DFT results

Task: estimate the HSE06 hybrid DFT result for a defect pair of H in an interstitial position and a Si antisite on the N site in beta-silicon nitride (charge +1, spin 1/2, on the N site with 3 Si at a mean 1.74 Å, about Cs symmetry, nucleus: N with 3 Si at 1.68 to 1.73 Å, 3.12 Å from the atom with the most spin) (remark: this charge is never the stable one).
Answer: ¹⁴N isotropic hyperfine coupling constant 14.8 MHz, nitrogen-14 anisotropic hyperfine parameter (A∥ − a)/2 2.14 MHz, ¹⁴N NQCC -2.00 MHz, EFG asymmetry parameter η 0.32, integrated spin magnetization in the atom's Voronoi volume 0.046 electrons and l = 0 projected spin population in the atom's PAW sphere 0.005 electrons

Task: estimate the HSE06 hybrid DFT result for a Si substitutional on N in gallium nitride (GaN) (charge 0, spin 1/2, about C1 symmetry, nucleus: N with 4 Ga at 1.93 to 1.97 Å, 3.26 Å from the atom with the most spin).
Answer: ¹⁴N isotropic hyperfine coupling constant 11.9 MHz, nitrogen-14 anisotropic hyperfine parameter (A∥ − a)/2 3.86 MHz, ¹⁴N NQCC 0.34 MHz, EFG asymmetry parameter η 0.27, integrated spin magnetization in the atom's Voronoi volume 0.073 electrons and l = 0 projected spin population in the atom's PAW sphere 0.005 electrons

Task: estimate the r2SCAN on HSE06 geometries result for a N vacancy in sinoite (disilicon dinitride oxide) (charge +2, spin 1/2, about C1 symmetry, nucleus: N with 3 Si at 1.69 to 1.74 Å, 1.69 Å from the atom with the most spin) (remark: this charge is never the stable one; in a test radical the isotropic part was over 25% off the all-electron value).
Answer: ¹⁴N isotropic hyperfine coupling constant 13.9 MHz and nitrogen-14 anisotropic hyperfine parameter (A∥ − a)/2 3.06 MHz

Q: What does DD-PBE0 on HSE06 geometries give for interstitial N in aluminum nitride (AlN) (charge 0, spin 1/2, about Cs symmetry, nucleus: N with 4 Al at 1.85 to 1.92 Å, 3.72 Å from the atom with the most spin, mean of 2 alike)?
A: The ¹⁴N isotropic hyperfine coupling constant is 3.71 MHz, the nitrogen-14 anisotropic hyperfine parameter (A∥ − a)/2 is 1.14 MHz, the ¹⁴N NQCC is -0.65 MHz and the integrated spin magnetization in the atom's Voronoi volume is 0.019 electrons.